Computed values

compound	space group	system	functional	remark	isotropic component of the germanium-73 hyperfine tensor [MHz]	anisotropic ⁷³Ge hyperfine coupling constant b (A∥ = a + 2b) [MHz]
zinc-blende SiGe	F-43m	B on Ge's site next to a vacancy of Si, an ordered alloy, charge -1, spin 1, about C3v symmetry, nucleus: Ge with 4 Si at 2.40 to 2.41 Å, 4.08 Å from the atom with the most spin, mean of 3 alike	PBEsol on HSE06 geometries	the ground state is unsure; the isotropic part lacks core polarization	-3.85	-0.73